CuBaAs (space group I4₁md, #109), (110) facet, film thickness 6.2 Å; HSE; ionization energy: 3.48 eV
Al2SiS (space group I-42d); HSE; V/N: 21.6 A^3/atom
SrSnS2 (space group Pmn21); DD-RSH-CAM; calculated largest energy gap near the Fermi level: 1.241 eV; calculated electronic gap between occupied and empty levels: 1.241 eV
AgSn2As3 (space group Cc), Ge substituting for As (site 1 of 3), 1 in 18; SCAN+rVV10; calculated electronic gap between occupied and empty levels: 0.000 eV
CoIrMnGe (space group F4̄3m, #216); r²SCAN; density of states within about 0.4 eV of the Fermi energy: 0.254 states/eV per atom; spin polarization around the Fermi energy: 80.25 %; largest atomic spin magnetic moment: 3.495 μB
Cd₂OS (space group P3m1, #156), nitrogen incorporated on the oxygen sublattice, 11.1% N doping; HSE; calculated largest energy gap near the Fermi level: 0.640 eV; calculated electronic gap between occupied and empty levels: 0.000 eV
CoIrW₂ (space group P4/mmm, #123), iron incorporated on the cobalt sublattice, 1 in every 8 substituted; r²SCAN; a: 3.816 Å; lattice constant c: 3.832 Å; average bond length at the dopant site (12 nearest neighbors): 2.700 Å; change in average atomic volume: 0.073 %
PtZnIn, (110) film, about 11 Å thick, with Al for the outermost In; HSE; calculated band gap: 0.00 eV